- SbRh₃ (No. 221), (001)-plane biaxial strain: -2.4%: r2SCAN meta-GGA volume per atom 14.8 Å3/atom
- bixbyite In2O3 (Ia-3), +2.4% biaxial strain in the (001) plane: r²SCAN+D4 calculated bandgap energy 1.46 eV [experiment: unstrained In2O3 (Ia-3): band gap = 2.6 eV]
- Sc₂Y (No. 139): SCAN+rVV10 enthalpy of formation 0.07 eV per atom
- BaFeO₃ (No. 221), (001)-plane biaxial strain: -1.5%: PBEsol+DMFT calculated bandgap energy 0.00 eV
- NbNiPt₂ (No. 59): N12 calculated bandgap energy 0.00 eV
- ordered Cd₀.₄Zn₀.₆S₀.₈Se₀.₂ (No. 119): PET-MAD-S 1.6 (machine-learned potential) bulk elastic modulus 66 GPa
- Cs₂InSb (No. 38): SCAN+rVV10 volume per atom 48.2 Å3/atom
- Zn₂Ga₂O₅ (No. 160): AM05 calculated direct band gap 1.269 eV
- As3PS6 (P21): r²SCAN+D3(BJ)-ATM electron effective mass m* 1.35 m0
- AuCu (Pmmn): r2SCAN meta-GGA (remark: doubtful: two programs disagree under PBEsol) c 6.054 angstrom
- SrPdCu₂ (No. 166): MACE-MPA-0 (machine-learned potential) lowest optical phonon frequency at Γ (imaginary shown as negative) 54.43 cm-1
- cubic BaF₂ (No. 225): HSE06 hybrid DFT highest zone-center phonon frequency of the computed cell 316.4 cm-1
- Na2GeSeTe (P21/m): DFT (PBEsol) Debye temperature ΘD from the average sound velocity 161.7 K
- γ-InSe (R3m), -3% uniaxial strain along [1-100]: evGW@r²SCAN calculated direct band gap 1.746 eV [experiment: unstrained InSe (rhombohedral, R3m): smallest direct gap = 1.35 eV]
- HfFe₅ (No. 65): r2SCAN meta-GGA magnetic moment 1.84 μ_B/atom
- Cu₂In (No. 63), (001)-plane biaxial strain: +0.5%: r2SCAN meta-GGA lowest optical phonon frequency at Γ (imaginary shown as negative) 75.32 cm-1
- LaScSi (No. 129): LAK volume per atom 26.3 Å3/atom
- MoRu₂Ni (No. 187), at a pressure of 6 GPa: r2SCAN meta-GGA bulk resistivity at room temperature 25.9 uOhm cm
- Na₃H₂F (No. 71): PET-MAD-S 1.6 (machine-learned potential) lowest optical phonon frequency at Γ (imaginary shown as negative) 147.1 cm-1
- SrSe₃ (No. 7): r2SCAN meta-GGA volume per atom 29.1 Å3/atom
- RePtMo₂S₈ (No. 187): DFT-LDA (remark: doubtful: it includes the strain energy of another functional's geometry) enthalpy of formation -0.57 eV per atom
- La2Pd2O5 (P42/m), +4.5% shear strain between [001] and [110]: r2SCAN meta-GGA average nearest-neighbor distance 2.140 angstrom, minimum first-shell distance around O 2.023 angstrom, longest O–X distance (X = first-shell neighbor) 2.382 angstrom
- Ca₃VO₄ (No. 13): HSE06 hybrid DFT calculated direct band gap 3.334 eV, largest local magnetic moment (spin contribution) 2.425 μB
- Ca₄Zn (No. 139), using the Sr₄Zn cell parameters: AM05 lowest optical phonon frequency at Γ (imaginary shown as negative) 55.11 cm-1
- MgZnGaAl₂ (No. 107): DFT (PBEsol) (remark: without LO-TO splitting) highest phonon wavenumber at q = 0 (without LO–TO splitting) 316 cm-1
- InHgBi₂P₂ (No. 6): PET-OMat-S (machine-learned potential) enthalpy of formation 0.13 eV per atom
- MgWRh₂ (No. 123): DFT (PBEsol) Debye temperature ΘD from the average sound velocity 400.0 K
- Cu₄Sn (No. 87): optB86b-vdW D(E) averaged from about 0.4 eV below to about 0.4 eV above EF 0.267 states/eV per atom
- ordered Cd₀.₆Zn₀.₄Se₀.₄Te₀.₆ (No. 44), (010)-plane biaxial strain: +1%: r2SCAN meta-GGA lowest optical phonon frequency at Γ (imaginary shown as negative) 29.34 cm-1
- HfNb₂TaC₄ (No. 10): vdW-DF enthalpy of formation -0.79 eV per atom
- SrCaO2 (I41/amd): WC calculated direct band gap 3.360 eV
- ordered In₀.₆Ga₀.₄As₀.₈Sb₀.₂ (No. 160): r2SCAN meta-GGA (remark: doubtful) lattice thermal conductivity in the c direction at 300 K 5.960 W/(m·K)